DFT results

crystal; system; theory; remark; As contribution to the conduction band minimum [%]; conduction-band-edge spin splitting ΔEc (minority − majority) [eV]
F-43m ZnSe containing 6.9×10²⁰ cm⁻³ of As_Se defects (3.12% of Se sites); neutral dopants on a regular lattice, r2SCAN cell of the dopant-free crystal, SOC off; TASK on r2SCAN geometries; not checked against measurements; 1.3; 0.002